DFT results

Calculations on Y2Si2CN6 (space group Immm) with vdW-DF-C09 (remark: doubtful: the cell and its end members may not have kept one structure) yield an energy of mixing ΔE_mix (reference states: Y2C3N6 and Y2Si3N6, both in space group C2/m) of 281.2 meV per atom.